Ba2Si (space group Pnma), La on Ba's site, site 4c at 0.15 0.25 0.58, in the growth that favours it most
functional: r2SCAN with HSE06 band edges
remark: further charges may be stable; Its formation energy is below zero at every Fermi level, so either the crystal takes up this defect in bulk, or a competing phase that would limit it isn't listed
E_form at the VBM (q = +1): -0.40 eV
E_form at the VBM (q = 0): -0.10 eV

monoclinic copper selenate (CuSeO4) (space group P21/m), (001) slab, top layer O (out of SeO), then Se (out of SeO) and 2 O
functional: DFT (r2SCAN)
direction-averaged surface stress (tensile positive): 0.8 N/m

monoclinic CrPSe3S(11-1) surface (space group C2/m), top layer Se, then Se, P and Cr
functional: r2SCAN+rVV10
specific surface energy: 0.36 J/m2

BaAg2Sn2 (space group I4/mmm), neutral Ag vacancy, Ag-rich
functional: DFT (r2SCAN)
unrelaxed defect formation energy: 0.86 eV
change in total magnetic moment: 0.0 Bohr magnetons

orthorhombic BaTeS3 (space group Pnma), La_Ba, in the growth that favours it most
functional: r2SCAN+rVV10 with HSE06 band edges
remark: further charges may be stable
E_form at the VBM (q = +1): -0.43 eV
E_form at the VBM (q = -1): 3.15 eV

cubic Mg3BiN (space group Pm-3m), N_Bi, in the growth that favours it most
functional: r2SCAN with HSE06 band edges
E_form at the VBM (q = +2): 2.32 eV
E_form at the VBM (q = +1): 2.69 eV
E_form at the VBM (q = 0): 2.79 eV
E_form at the VBM (q = -1): 4.40 eV
E_form at the VBM (q = -2): 6.28 eV

tetragonal rutile tin dioxide, (Zn_Sn + Zn_Sn) complex
functional: hybrid DFT (HSE06)
remark: Zn_Sn–Zn_Sn(-4) may not be converged
binding energy for Zn_Sn′′ + Zn_Sn′′ → (Zn_Sn–Zn_Sn)′′′′ (> 0 is attractive): -1.52 eV

rhombohedral Ag2Ta4O11 (space group R-3c), Ag_i, in equilibrium with the phases into which the crystal would decompose
functional: r2SCAN with HSE06 band edges
formation energy ΔE_f with the Fermi level at the center of the bandgap: 1.51 eV

4H-silicon carbide, (C_i + S_C) complex
functional: hybrid DFT (HSE06)
remark: S_C–C_i(0) has rearranged away from the named sites
(+1/0) thermodynamic transition level above the valence band edge: 1.02 eV
donor ionization energy (+1/0): 2.12 eV

C14 ZrOs2(10-12) surface, top layer Zr, then 2 Os, Zr and Os
functional: DFT (r2SCAN)
specific surface energy: 2.74 J/m2

cubic diamond (carbon), Mn_i
functional: r2SCAN with HSE06 band edges
unpaired electron count at charge +1: 0.00
unpaired electron count at charge 0: 1
unpaired electron count at charge -1: 2
unpaired electron count at charge -2: 1

strontianite (SrCO3) (space group Pnma), interstitial O
functional: hybrid DFT (HSE06)
(+1/0) thermodynamic transition level above the valence band edge: 0.63 eV
donor ionization energy (+1/0): 5.82 eV
acceptor ionization energy (0/−1): 3.00 eV
(0/−1) thermodynamic transition level below the conduction band edge: 3.44 eV
(−1/−2) thermodynamic transition level above the valence band edge: 3.79 eV
(−1/−2) thermodynamic transition level below the conduction band edge: 2.65 eV

rhombohedral SbSiTe3(0001) surface (space group R-3), top layer 3 Te, then Si
functional: r2SCAN+rVV10
computed forbidden gap width at the crystal surface: 0.72 eV

tetragonal AgIn3P2Te2 (space group P-4m2), Ag_In, site 1d at 0 0 0.5
functional: r2SCAN+rVV10 with HSE06 band edges
remark: further charges may be stable
acceptor ionization energy (0/−1): 0.05 eV
(0/−1) thermodynamic transition level below the conduction band edge: 0.68 eV
(−1/−2) thermodynamic transition level above the valence band edge: 0.20 eV
(−1/−2) thermodynamic transition level below the conduction band edge: 0.52 eV

Y3GaS6 (space group Cmc21), Mg on Y's site, site 8b at 0.18 0.4 0.09, in the growth that favours it most
functional: r2SCAN with HSE06 band edges
E_form at the VBM (q = +1): -0.08 eV
E_form at the VBM (q = -1): 2.00 eV

cubic ScRu3C(111) surface (space group Pm-3m), top layer C, then ScRu3 and, on the other side, top layer ScRu3, then C
functional: DFT (r2SCAN)
averaged surface energy E_surf: 2.58 J/m2
half the trace of the mean surface stress tensor (tensile positive): 2.2 N/m